First-principles data

At the PBEsol+D3(BJ) level, a substitutional lead impurity at the copper site (site 1 of 2) in tetragonal Cu$_{3}$AsS$_{4}$ (1 in 15) shows a near-Fermi-level density of states (DOS, window half-width ≈ 0.4 eV) of 0.250 states/eV per atom. At the r2SCAN meta-GGA level, a substitutional aluminum impurity at the gallium site in intermetallic Sc$_{5}$Pt$_{4}$Ga (space group P4/mmm, #123) (1 in 4) shows a near-Fermi-level density of states (DOS, window half-width ≈ 0.4 eV) of 0.533 states/eV per atom. At the r2SCAN meta-GGA level, a neutral oxygen monovacancy (next to 2 Ti) in barium titanium niobium oxide Ba$_{2}$TiNbO$_{6}$ (space group P4/mmm, #123) (30-atom cell) shows a near-Fermi-level density of states (DOS, window half-width ≈ 0.4 eV) of 0.323 states/eV per atom. At the HSE06 hybrid DFT level, a substitutional lanthanum impurity at the strontium site (11-fold site) in strontium tin antimonide Sr$_{3}$Sn$_{4}$Sb (space group I4/mcm, #140) (1 in 12) shows a near-Fermi-level density of states (DOS, window half-width ≈ 0.4 eV) of 0.374 states/eV per atom. At the DFT (PBEsol) level, a substitutional copper impurity at the nickel site in intermetallic Y$_{3}$Pt$_{2}$Ni (space group P4/mmm, #123) (11.1% Cu) (remark: doubtful: the k-mesh, or the interpolation on it, may be too coarse) shows a near-Fermi-level density of states (DOS, window half-width ≈ 0.4 eV) of 0.587 states/eV per atom. According to HSEsol, HfNb2TiO8 (space group Pm) has a near-Fermi-level density of states (DOS, window half-width ≈ 0.4 eV) of 0.154 states/eV per atom. According to DFT (PBEsol), a neutral cadmium monovacancy in intermetallic Mg$_{2}$Ag$_{3}$Cd$_{3}$ (space group P$\bar{6}$m2, #187) (24-atom cell) (remark: doubtful) has a near-Fermi-level density of states (DOS, window half-width ≈ 0.4 eV) of 0.287 states/eV per atom. At the HSE06 hybrid DFT level, a substitutional titanium impurity at the hafnium site in hafnium tantalum aluminum carbide HfTa$_{2}$AlC$_{2}$ (space group P6$_{3}$/mmc, #194) (25% Ti) shows a near-Fermi-level density of states (DOS, window half-width ≈ 0.4 eV) of 0.232 states/eV per atom. According to DFT (PBEsol), a neutral calcium-on-barium antisite in intermetallic Ba$_{4}$Sr$_{4}$Ca$_{5}$ (space group P$\bar{1}$, #2) (26-atom cell) has a near-Fermi-level density of states (DOS, window half-width ≈ 0.4 eV) of 1.518 states/eV per atom. At the optPBE-vdW level, a substitutional gold impurity at the palladium site (8-fold site) in intermetallic Sr$_{3}$LaPd$_{4}$ (space group P4/mmm, #123) (1 in 16) shows a near-Fermi-level density of states (DOS, window half-width ≈ 0.4 eV) of 0.403 states/eV per atom. At the r2SCAN meta-GGA level, a neutral iron monovacancy (next to 6 Co and 6 Ni) in intermetallic Fe$_{3}$Co$_{4}$Ni$_{5}$ (space group P$\bar{4}$m2, #115) (48-atom cell) shows a near-Fermi-level density of states (DOS, window half-width ≈ 0.4 eV) of 0.689 states/eV per atom, a spin polarization near E$_{F}$ of -62.68 %, a M$_{tot}$ per cell of 72.98 μB and a maximum site-projected spin moment of 2.991 μB. At the vdW-DF-C09 level, Nb substituting for Ta in TaWS4 (space group Pmmn) (1 in 4) shows a near-Fermi-level density of states (DOS, window half-width ≈ 0.4 eV) of 0.481 states/eV per atom. According to HSE06 hybrid DFT, intermetallic NbIrCo (space group Cmcm, #63) has a near-Fermi-level density of states (DOS, window half-width ≈ 0.4 eV) of 0.536 states/eV per atom. At the r2SCAN meta-GGA level, Sn$_{3}$AlZn$_{4}$SrBa (space group I2$_{1}$2$_{1}$2$_{1}$, #24) (remark: doubtful) shows a near-Fermi-level density of states (DOS, window half-width ≈ 0.4 eV) of 0.224 states/eV per atom. According to DFT-LDA, a substitutional mercury impurity at the zinc site in intermetallic MgRh$_{4}$ZnGa$_{2}$ (space group P4/mmm, #123) (1 in 4) has a near-Fermi-level density of states (DOS, window half-width ≈ 0.4 eV) of 0.332 states/eV per atom. At the r2SCAN meta-GGA level, the copper iron selenide Cu$_{3}$FeSe$_{4}$ (space group P$\bar{4}$3m, #215) shows a near-Fermi-level density of states (DOS, window half-width ≈ 0.4 eV) of 0.448 states/eV per atom, a spin polarization near E$_{F}$ of 68.74 % and a maximum site-projected spin moment of 3.147 μB. According to DFT (PBEsol), the chromium nickel sulfide Cr$_{5}$NiS$_{8}$ (space group P$\bar{1}$, #2) (remark: not the ground state) has a near-Fermi-level density of states (DOS, window half-width ≈ 0.4 eV) of 0.570 states/eV per atom, a spin polarization near E$_{F}$ of 24.56 % and a maximum site-projected spin moment of 2.443 μB. At the r2SCAN meta-GGA level, intermetallic CrIr$_{2}$Ru$_{3}$ (space group Amm2, #38) shows a near-Fermi-level density of states (DOS, window half-width ≈ 0.4 eV) of 0.818 states/eV per atom and an enthalpy of mixing ΔH$_{mix}$ from the Amm2 end members CrRu$_{5}$ and CrIr$_{5}$ of -68.29 meV per atom. At the DFT (PBEsol) level, a neutral aluminum-on-boron antisite in ruthenium aluminum boride Ru$_{4}$Al$_{3}$B$_{2}$ (space group P4/mmm, #123) (36-atom cell) shows a near-Fermi-level density of states (DOS, window half-width ≈ 0.4 eV) of 0.314 states/eV per atom. According to LAK, Sc4PdIn3 (space group P4/mmm) has a near-Fermi-level density of states (DOS, window half-width ≈ 0.4 eV) of 0.712 states/eV per atom. At the r2SCAN meta-GGA level, neutral interstitial hydrogen in calcium platinum gallium silicide Ca$_{2}$Pt$_{4}$GaSi$_{3}$ (space group P$\bar{4}$m2, #115) (40-atom cell) shows a near-Fermi-level density of states (DOS, window half-width ≈ 0.4 eV) of 0.440 states/eV per atom. At the DFT (PBEsol) level, a substitutional molybdenum impurity at the aluminum site in intermetallic V$_{3}$Al (space group Pm$\bar{3}$n, #223) (25% Mo) shows a near-Fermi-level density of states (DOS, window half-width ≈ 0.4 eV) of 1.195 states/eV per atom, a M$_{tot}$ per cell of 0.000 μB and a maximum site-projected spin moment of 0.000 μB. According to LDA (VWN), IrRhZnGa (space group F-43m) has a near-Fermi-level density of states (DOS, window half-width ≈ 0.4 eV) of 0.291 states/eV per atom. According to DFT (PBEsol), L12 PtNi3 (space group Pm-3m) has a near-Fermi-level density of states (DOS, window half-width ≈ 0.4 eV) of 1.523 states/eV per atom, a spin polarization near E$_{F}$ of -48.49 % and a maximum site-projected spin moment of 0.668 μB.